First-principles data

formula & symmetry & system & theory & result \\
\hline
AuPd$_{2}$RhMg$_{4}$ & R$\bar{3}$m, rhombohedral & -2% uniaxial strain along [0001] & r²SCAN+SOC & near-Fermi-level density of states (DOS, window half-width ≈ 0.2 eV) 0.401 states/eV per atom; strain-induced change in total energy 3.586 meV per atom; longitudinal stress in uniaxial tension (+) or compression (−) -3.706 GPa \\
AlGa$_{2}$InAs$_{4}$ & Pmm2, orthorhombic & -0.8% biaxial strain in the (001) plane & HSE06 & calculated direct band gap 1.293 eV; strain-induced change in total energy 1.088 meV per atom; mean in-plane normal stress in the tension-positive convention -0.906 GPa \\
Rh$_{2}$Pt & P$\bar{3}$m1, trigonal & - & r2SCAN & volume per atom 14.3 Å³/atom \\
AlCo$_{2}$Ge$_{2}$ & P$\bar{3}$m1, trigonal & - & HSEsol+SOC & volume per atom 12.7 Å³/atom \\